First-principles data

We ran r2SCAN on intermetallic Ni9Pt [Cmmm, #65] and found that its crystal density is 10.84 g/cm³, its E_hull (compound itself excluded from the hull) is 9 meV atom⁻¹, its energy of cohesion is 4.78 eV per atom and its density of states at the Fermi energy is 1.19 per eV per atom.
When Pt2GeSi [Pmn2_1, #31] is calculated with r2SCAN, the crystal density is 12.94 g/cm³, the E_hull (compound itself excluded from the hull) is 17 meV atom⁻¹, the energy of cohesion is 5.55 eV per atom and the density of states at the Fermi energy is 0.22 per eV per atom.
When Pr2SeS2 [I-42d, #122] is calculated with HSE06+D3, the crystal density is 5.92 g/cm³ and the E_hull (compound itself excluded from the hull) is 26 meV atom⁻¹.
We ran r2SCAN on the strontium iridium tantalum oxide Sr2IrTaO6 [I4/m, #87] and found that its crystal density is 8.47 g/cm³, its E_hull (compound itself excluded from the hull) is 12 meV atom⁻¹ and its energy of cohesion is 6.23 eV per atom.
We ran r2SCAN on Ta2Cs3As4O12Cl [R-3, #148] and found that its crystal density is 4.66 g/cm³ and its energy of cohesion is 5.00 eV per atom.
When Nd2Te3O12 [P-3m1, #164] is calculated with r2SCAN, the crystal density is 5.09 g/cm³ and the E_hull (compound itself excluded from the hull) is 13 meV atom⁻¹.
When the lanthanum copper antimonide LaCuSb2 [I4/mmm, #139] is calculated with r2SCAN, the crystal density is 7.36 g/cm³, the E_hull (compound itself excluded from the hull) is 9 meV atom⁻¹, the energy of cohesion is 4.05 eV per atom and the density of states at the Fermi energy is 0.27 per eV per atom.
When intermetallic IrSn3 [Cmce, #64] is calculated with r2SCAN, the crystal density is 10.39 g/cm³, the energy of cohesion is 4.40 eV per atom and the density of states at the Fermi energy is 0.294 per eV per atom.
We ran r2SCAN+rVV10 on gallium arsenate [Pnma, #62] and found that its crystal density is 5.19 g/cm³, its E_hull (compound itself excluded from the hull) is 11 meV atom⁻¹ and its energy of cohesion is 4.61 eV per atom. When GaAsO4 (hexagonal, P3121) is measured, the density is 4.2 g/cm³ (calculated from X-ray cell).
When SnSc16Si15O56 [R-3m, #166] is calculated with r2SCAN, the crystal density is 4.39 g/cm³, the E_hull (compound itself excluded from the hull) is 81 meV atom⁻¹ and the energy of cohesion is 6.69 eV per atom.
When the lutetium plutonium oxide LuPuO4 [Fddd, #70] is calculated with r2SCAN, the crystal density is 10.93 g/cm³, the E_hull (compound itself excluded from the hull) is 14 meV atom⁻¹ and the energy of cohesion is 6.62 eV per atom.
When Li47TcO23N [Pm] is calculated with r2SCAN, the crystal density is 2.37 g/cm³, the E_hull (compound itself excluded from the hull) is 155 meV atom⁻¹ and the energy of cohesion is 3.86 eV per atom.
We ran r2SCAN on the niobium manganese silicide NbMnSi [Pnma, #62] and found that its crystal density is 6.90 g/cm³, its E_hull (compound itself excluded from the hull) is -72 meV atom⁻¹, its energy of cohesion is 5.39 eV per atom and its density of states at the Fermi energy is 0.30 per eV per atom.
We ran r2SCAN on ThMgSbN [R-3m] and found that its crystal density is 7.08 g/cm³, its E_hull (compound itself excluded from the hull) is 104 meV atom⁻¹ and its energy of cohesion is 4.97 eV per atom.
We ran r2SCAN on the niobium gold boride Nb2AuB [Cmcm, #63] and found that its crystal density is 11.24 g/cm³, its E_hull (compound itself excluded from the hull) is 84 meV atom⁻¹, its energy of cohesion is 6.05 eV per atom and its density of states at the Fermi energy is 0.53 per eV per atom.
We ran r2SCAN on KTi3Mo10S26 [P-6] and found that its crystal density is 3.38 g/cm³, its E_hull (compound itself excluded from the hull) is 70 meV atom⁻¹, its energy of cohesion is 4.77 eV per atom and its density of states at the Fermi energy is 0.15 per eV per atom.
When In2NaSbN4 [Pmn2_1, #31] is calculated with r2SCAN+rVV10, the crystal density is 5.81 g/cm³, the E_hull (compound itself excluded from the hull) is 155 meV atom⁻¹ and the energy of cohesion is 3.61 eV per atom.
When strontium nitride fluoride [R-3m, #166] is calculated with r2SCAN+rVV10, the crystal density is 4.66 g/cm³, the E_hull (compound itself excluded from the hull) is -67 meV atom⁻¹ and the energy of cohesion is 4.52 eV per atom.
We ran r2SCAN on the cobalt titanium sulfide CoTi2S4 [P-3m1, #164] and found that its crystal density is 3.85 g/cm³, its E_hull (compound itself excluded from the hull) is 62 meV atom⁻¹, its energy of cohesion is 4.98 eV per atom and its density of states at the Fermi energy is 0.39 per eV per atom.
When Li2GeSe3 [Cmc2_1, #36] is calculated with r2SCAN+rVV10, the crystal density is 3.81 g/cm³, the E_hull (compound itself excluded from the hull) is 1 meV atom⁻¹ and the energy of cohesion is 3.46 eV per atom.
When W3Ni4Pt2 [C2/m] is calculated with r2SCAN, the crystal density is 16.41 g/cm³, the E_hull (compound itself excluded from the hull) is 20 meV atom⁻¹, the energy of cohesion is 6.14 eV per atom and the density of states at the Fermi energy is 0.55 per eV per atom.
When intermetallic Rh3Cu [P4/nmm, #129] is calculated with r2SCAN, the crystal density is 11.70 g/cm³, the E_hull (compound itself excluded from the hull) is 16 meV atom⁻¹, the energy of cohesion is 5.04 eV per atom and the density of states at the Fermi energy is 0.97 per eV per atom.
We ran r2SCAN on the tantalum carbide Ta8C5 [P6_3mc, #186] and found that its crystal density is 14.74 g/cm³, its E_hull (compound itself excluded from the hull) is 77 meV atom⁻¹, its energy of cohesion is 8.45 eV per atom and its density of states at the Fermi energy is 0.26 per eV per atom.
We ran r2SCAN+rVV10 on ScGaS3 [Cmc21] and found that its crystal density is 3.22 g/cm³, its E_hull (compound itself excluded from the hull) is 13 meV atom⁻¹ and its energy of cohesion is 4.80 eV per atom.